Calculated properties

According to PET-OMat-S (machine-learned potential), MgSbSe2I (C2/m) has a V/N of 28.8 Å^3/atom.
At the HISS level, Nb8Fe(010) (Fmmm) (4.8 Å thin film) shows a WF of 3.83 eV.
At the GGA-PBEsol level, fergusonite TbNbO4 shows a minimum atomic pair distance r_min of 1.859 angstrom.
At the r²SCAN level, K2RuCl4Br2(101) (I4/mmm) (11.4 Å thin film) shows a computed energy gap of 0.25 eV.
At the DFT-LDA level, the neutral V(Zn) defect in CaZn2P2 (P-3m1) (cell size N_atoms = 30) shows a computed largest E_g near the Fermi energy of 0.823 eV and a computed E_LUMO − E_HOMO of 0.000 eV.
At the HSE level, the (010) surface of Al2MnWO8 (Cmmm) (9.7 Å film) shows a maximum local spin moment of 2.776 μ_B.
According to r2SCAN+rVV10, the neutral Sb(Pd) defect (12-fold site) in Pd6Sb2P (P31m) (cell size N_atoms = 27) has a D(E) averaged from about 0.4 eV below to about 0.4 eV above E_F of 0.403 states/eV per atom.
At the r²SCAN level, Al substituting for Si (site 2 of 2) in CaPd3Si2 (Imm2) (1 in 12) shows a D(E) averaged from about 0.4 eV below to about 0.4 eV above E_F of 0.339 states/eV per atom.
At the r²SCAN level, the (110) surface of CrGeO4 (I41md) (8.8 Å film) shows a surface energy of 1.30 J/m².
According to r2SCAN+SOC, Ta2W2Mo (R-3m) has a D(E) averaged from about 0.4 eV below to about 0.4 eV above E_F of 0.565 states/eV per atom.
At the r²SCAN level, a neutral Zr-on-Y antisite (site 2 of 2) in Y2MnZrS6 (R3) (30-atom cell) shows a maximum local spin moment of 4.420 μ_B.
At the AM05 level, the Nb(Bi) defect in tetragonal scheelite BiVO4 (substituted fraction x = 1/4) shows a total spin magnetic moment of the cell of 2 μ_B and a maximum local spin moment of 0.766 μ_B.
At the HSE level, Mg2Sc2MnS6 (C2/m) shows a cell parameter a of 6.341 angstrom, a length of lattice vector b of 11.19 angstrom, a lattice parameter c of 6.369 angstrom, a ρ_calc of 2.999 g/cm3, an avg. NN distance r_NN of 2.546 angstrom and a β (conventional cell) of 109.0 degrees.
At the DFT-LDA level, the Cl(S) defect in Lu2S2Te (Immm) (substituted fraction x = 1/10) shows a computed largest E_g near the Fermi energy of 1.468 eV and a computed E_LUMO − E_HOMO of 0.000 eV.
According to MACE-MPA-0 (machine-learned potential), Hf3Mn2Ir (P4/mmm) has a bulk modulus B of 149 GPa.
According to HSE, SnLaBiPbO6 (R3) (remark: doubtful: it includes the strain energy of another functional's geometry) has a mixing energy relative to SnBi2PbO6 and SnLa2PbO6 in the R3 structure of 20.82 meV atom⁻¹.